DFT results

| Formula | Case | Method | Remark | log10 of the uptake rate on oxidised Ru over that on SiO<sub>2</sub> at 150 °C |
|---|---|---|---|---|
| disordered RuO2 layer on Ru(0001), with 3.8 OH per nm² (a model of ruthenium's native oxide) versus amorphous SiO2 with 4.1 OH per nm² | initial uptake of tricarbonyl(trimethylenemethane)ruthenium after the inhibitor (dimethylamino)trimethylsilane (100 Pa; a layer with a one-molecule gap in each cell wherever it stays), p<sub>precursor</sub> = 10 Pa | transition-state theory on rev-vdW-DF2//r²SCAN+rVV10 (no better than guessing on published processes) | this method missed its lab check on sticking probabilities; first steps on ideal surfaces, not a film's selectivity; one patch of a glass that a learned potential made; the reference surface relaxed to a lower form; the slab has a lower form; this approach missed its lab check on selectivity; uptake on SiO2 is rough; uptake on oxidised Ru is rough | 3.9 |